Computed values

monoclinic ordered Ge$_{1.5}$Si$_{1.5}$N$_4$ [Pm, no. 6], under uniaxial strain of +0.5% in the [100] direction | PBE | volume per atom: 11.6 A^3/atom